Calculated properties

LiCo2S4 in Fd-3m | r²SCAN | S p contribution to the DOS at the Fermi level 58 %
Na2Co3S6 in P-31m | r²SCAN | S p contribution to the DOS at the Fermi level 61 %